First-principles data

otherwise H-covered 4H-SiC(000-1) with bilayer steps, reaction Br* + H* → HBr(g) (recombinative desorption) at an atom of a step's edge and the lower terrace's nearest (Si-Br and C-H), 2.62 nm² cell by r2SCAN+rVV10 => TS distance between the Br and H atoms that become bonded 1.46 Å, d(C–H) at the TS (bond cleaved) 2.55 Å, d(Si–Br) at the TS (bond cleaved) 4.01 Å, lower bound on ν‡ (imaginary mode, absolute value) 322 cm-1
otherwise clean 2×2 adatom reconstruction of Si(111), reaction Br* + H* → HBr(g) (recombinative desorption) at an adatom and the nearest rest atom (Si-Br and Ge-H), periodic surface cell, 1.54 nm² by r2SCAN+rVV10 (remark: the saddle may be that of another motion) => TS distance between the Br and H atoms that become bonded 1.52 Å, d(Ge–H) at the TS (bond cleaved) 2.08 Å, d(Si–Br) at the TS (bond cleaved) 3.85 Å, lower bound on ν‡ (imaginary mode, absolute value) 15 cm-1
amorphous Al2O3 with 7.2 F per nm², etch step HBr(g) → Br (on 1 Al) + H (on 1 O) (HBr splitting its H-Br bond, starting over Al and O), 1.11 nm² cell by r2SCAN+rVV10 (remark: one patch of a glass that a learned potential made; the surface is metastable, as it has a lower form) => scissile Br–H bond length in the transition structure 1.58 Å, lower bound for the imaginary wavenumber at the transition state 446 cm-1
H-terminated Ge(110) except at the reaction site, reaction Br* + H* → HBr(g) (recombinative desorption) at two bonded surface atoms (Ge-Br and Sn-H), periodic surface cell, 1.36 nm² by r2SCAN+rVV10 => TS distance between the Br and H atoms that become bonded 1.62 Å, d(Sn–H) at the TS (bond cleaved) 2.18 Å, d(Ge–Br) at the TS (bond cleaved) 2.71 Å, lower bound on ν‡ (imaginary mode, absolute value) 230 cm-1